Simulation summary

We ran PBE0-D3(BJ)//ωB97X-D3(BJ) on the gas-phase dissociative electron attachment e⁻ + GaMe2(NMe2) → GaMe2⁻ + NMe2 (remark: not checked against measurements) and found that its thermochemical reaction threshold ΔE(0 K) is 2.38 eV. When the Cl-loss channel forming SiCl3OSiCl2⁻ in DEA to gaseous (SiCl3)2O (parent molecule: hexachlorodisiloxane) is calculated with r²SCAN-D4//ωB97X-D3(BJ) (remark: not checked against measurements), the thermochemical reaction threshold ΔE(0 K) is 1.87 eV. We ran PBE0-D3(BJ)//ωB97X-D3(BJ) on the gas-phase ion-pair formation e⁻ + SiH2BrI → SiHBrI⁺ + H⁻ + e⁻ (remark: not checked against measurements) and found that its thermochemical reaction threshold ΔE(0 K) is 10.52 eV. When the gas-phase ion-pair formation e⁻ + GaMe2(NEtMe) → GaMe2⁻ + NEtMe⁺ (rearranged) + e⁻ is calculated with ωB97M-V//ωB97X-D3(BJ) (remark: not checked against measurements), the thermochemical reaction threshold ΔE(0 K) is 7.58 eV. We ran ωB97M-V//ωB97X-D3(BJ) on the gas-phase dissociative ionization e⁻ + GeF4(NCMe) → GeF3(NCMe) + F⁺ + 2 e⁻ (NCMe: acetonitrile) (remark: not checked against measurements) and found that its thermochemical reaction threshold ΔE(0 K) is 22.60 eV. We ran B2GP-PLYP-D3(BJ)//ωB97X-D3(BJ) on the gas-phase dissociative electron attachment e⁻ + 1,2,4,5-C6H2F4 → C6HF4⁻ (SMILES Fc1[c]c(F)c(F)cc1F) + H (parent molecule: 1,2,4,5-tetrafluorobenzene) (remark: not checked against measurements) and found that its thermochemical reaction threshold ΔE(0 K) is 2.05 eV. We ran PBE0-D3(BJ)//ωB97X-D3(BJ) on the gas-phase dissociative electron attachment e⁻ + GaBr2I → GaBr2⁻ + I (remark: not checked against measurements) and found that its thermochemical reaction threshold ΔE(0 K) is -0.20 eV. When the gas-phase dissociative ionization e⁻ + WH2Cl → WHCl⁺ + H + 2 e⁻ is calculated with ωB97M-V//ωB97X-D3(BJ) (remark: not checked against measurements), the thermochemical reaction threshold ΔE(0 K) is 11.16 eV. We ran ωB97M-V//ωB97X-D3(BJ) on the gas-phase dissociative electron attachment e⁻ + tBuCHO → tBu + HCO⁻ (parent molecule: 2,2-dimethylpropanal) (remark: not checked against measurements) and found that its thermochemical reaction threshold ΔE(0 K) is 3.04 eV. We ran PBE0-D3(BJ)//ωB97X-D3(BJ) on the gas-phase dissociative ionization e⁻ + ZrCp(NH2)3 → Zr(NH2)3⁺ + Cp + 2 e⁻ (remark: not checked against measurements) and found that its thermochemical reaction threshold ΔE(0 K) is 9.71 eV. When the gas-phase dissociative electron attachment e⁻ + CBr2I → CBr2⁻ + I is calculated with PBE0-D3(BJ)//ωB97X-D3(BJ) (remark: not checked against measurements), the thermochemical reaction threshold ΔE(0 K) is -0.08 eV. When the gas-phase dissociative electron attachment e⁻ + BH(OMe) → BH + OCH3⁻ is calculated with B2GP-PLYP-D3(BJ)//ωB97X-D3(BJ) (remark: not checked against measurements), the thermochemical reaction threshold ΔE(0 K) is 3.70 eV. We ran r²SCAN-D4//ωB97X-D3(BJ) on the gas-phase ion-pair formation e⁻ + BMe(OH) → B(OH)⁺ + CH3⁻ + e⁻ (remark: not checked against measurements) and found that its thermochemical reaction threshold ΔE(0 K) is 12.04 eV. When the electron-induced loss of a singly charged iodine cation from gas-phase PI3 leaving neutral PI2 and 2 free electrons is calculated with B2GP-PLYP-D3(BJ)//ωB97X-D3(BJ) (remark: not checked against measurements), the thermochemical reaction threshold ΔE(0 K) is 12.13 eV. When the gas-phase ion-pair formation e⁻ + ZrCl(OMe) → ZrCl⁺ + OCH3⁻ + e⁻ is calculated with ωB97M-V//ωB97X-D3(BJ) (remark: not checked against measurements; a ground state's spin is unsure), the thermochemical reaction threshold ΔE(0 K) is 10.23 eV. We ran CCSD(T)//ωB97X-D3(BJ) on the gas-phase ion-pair formation e⁻ + HfCl(NMe2) → Hf(NMe2)⁺ + Cl⁻ + e⁻ (remark: not checked against measurements; the spin-orbit correction may lower a closed shell slightly too much; spin-contaminated) and found that its thermochemical reaction threshold ΔE(0 K) is 7.68 eV. When dissociative electron ionisation of an isolated IrCl(PF3) molecule into Ir(PF3)⁺, atomic chlorine and 2 outgoing electrons is calculated with r²SCAN-D4//ωB97X-D3(BJ) (remark: not checked against measurements), the thermochemical reaction threshold ΔE(0 K) is 11.80 eV. We ran ωB97M-V//ωB97X-D3(BJ) on the gas-phase dissociative ionization e⁻ + AlMe2(dmp) → AlMe2 + dmp⁺ (rearranged) + 2 e⁻ (dmp: 3-dimethylaminopropyl) (remark: not checked against measurements) and found that its thermochemical reaction threshold ΔE(0 K) is 9.42 eV. When the gas-phase dissociative ionization e⁻ + MgBr(OH) → MgBr + OH⁺ + 2 e⁻ is calculated with r²SCAN-D4//ωB97X-D3(BJ) (remark: not checked against measurements), the thermochemical reaction threshold ΔE(0 K) is 17.42 eV. When the gas-phase dissociative ionization e⁻ + SiMe(OH)3 → SiMe(OH)2 + OH⁺ + 2 e⁻ is calculated with PBE0-D3(BJ)//ωB97X-D3(BJ) (remark: not checked against measurements), the thermochemical reaction threshold ΔE(0 K) is 18.52 eV. When the polar dissociation of an isolated AlH2(SH) molecule to AlH(SH)⁺ and H⁻ by electron impact is calculated with B2GP-PLYP-D3(BJ)//ωB97X-D3(BJ) (remark: not checked against measurements), the thermochemical reaction threshold ΔE(0 K) is 10.06 eV. When the gas-phase dissociative ionization e⁻ + PhCN → C7H4N⁺ (SMILES N#Cc1[c]cccc1) + H + 2 e⁻ (parent molecule: benzonitrile) is calculated with PBE0-D3(BJ)//ωB97X-D3(BJ), the thermochemical reaction threshold ΔE(0 K) is 13.77 eV. When the gas-phase dissociative ionization e⁻ + HfCp(NMe2)2 → HfCp(NMe2)⁺ (rearranged) + NMe2 + 2 e⁻ is calculated with PBE0-D3(BJ)//ωB97X-D3(BJ) (remark: not checked against measurements), the thermochemical reaction threshold ΔE(0 K) is 9.23 eV. When the gas-phase ion-pair formation e⁻ + Mo(iPrCp) → Mo⁺ + iPrCp⁻ + e⁻ is calculated with PBE0-D3(BJ)//ωB97X-D3(BJ) (remark: not checked against measurements), the thermochemical reaction threshold ΔE(0 K) is 7.68 eV. We ran PBE0-D3(BJ)//ωB97X-D3(BJ) on the gas-phase dissociative ionization e⁻ + BF3(NCMe) → BF2(NCMe) + F⁺ + 2 e⁻ (NCMe: acetonitrile) (remark: not checked against measurements) and found that its thermochemical reaction threshold ΔE(0 K) is 23.01 eV. We ran ωB97M-V//ωB97X-D3(BJ) on the gas-phase dissociative ionization e⁻ + ZnH(SMe) → ZnH + SMe⁺ + 2 e⁻ (remark: not checked against measurements) and found that its thermochemical reaction threshold ΔE(0 K) is 12.55 eV. We ran PBE0-D3(BJ)//ωB97X-D3(BJ) on the gas-phase dissociative ionization e⁻ + iPr-amd → CH3CNCH(CH3)2 + NiPr⁺ (rearranged) + 2 e⁻ (parent molecule: the neutral radical of the N,N'-diisopropylacetamidinato ligand) (remark: not checked against measurements) and found that its thermochemical reaction threshold ΔE(0 K) is 9.82 eV. When dissociative electron ionisation of an isolated AsH2Br molecule into AsH2⁺, atomic bromine and 2 outgoing electrons is calculated with PBE0-D3(BJ)//ωB97X-D3(BJ) (remark: not checked against measurements), the thermochemical reaction threshold ΔE(0 K) is 12.13 eV. When the reaction In(SH)2(g) + e⁻ → In(SH)⁺(g) + SH(g) + 2e⁻ is calculated with PBE0-D3(BJ)//ωB97X-D3(BJ) (remark: not checked against measurements), the thermochemical reaction threshold ΔE(0 K) is 9.92 eV. We ran ωB97M-V//ωB97X-D3(BJ) on the gas-phase dissociative electron attachment e⁻ + BF2(OH2) → BF(OH2) + F⁻ (remark: not checked against measurements; a ligand is only loosely held, with no true bond) and found that its thermochemical reaction threshold ΔE(0 K) is 1.56 eV. We ran CCSD(T)//ωB97X-D3(BJ) on the reaction MoH5(g) + e⁻ → MoH4⁺(g, rearranged) + H⁻(g) + e⁻ (remark: not checked against measurements) and found that its thermochemical reaction threshold ΔE(0 K) is 9.34 eV. We ran ωB97M-V//ωB97X-D3(BJ) on the gas-phase ion-pair formation e⁻ + B(NMe3) → B⁻ + NMe3⁺ + e⁻ (remark: not checked against measurements) and found that its thermochemical reaction threshold ΔE(0 K) is 8.31 eV.